| crystal | system | functional | remark | γ [J m-2] |
|---|---|---|---|---|
| (100) surface of rock salt (Fm-3m) ZnO | bare, lowest termination found | r²SCAN+rVV10 | not checked against measurements | 1.08 |